Computed values

HSE06 hybrid DFT gives ordered Ba0.75Sr0.25O2 (Immm) (remark: doubtful: it includes the strain energy of another functional's geometry) an excess enthalpy over a mechanical mixture of I4/mmm BaO2 and I4/mmm SrO2 of 11.78 meV per atom.